Computed values

DFT-r2SCAN run on excess Cs atom in non-crystalline La2O3, +1 charge state, average over supercells (remark: a learned potential made the glass) finished: Bader charge of Cs (at the start of migration) = 0.77 e, net spin moment (at the start of migration) = 0.0 μB, distance from Cs to its nearest atom (at the start of migration) = 2.79 Å, strain energy of the glass (at the start of migration) = -0.64 eV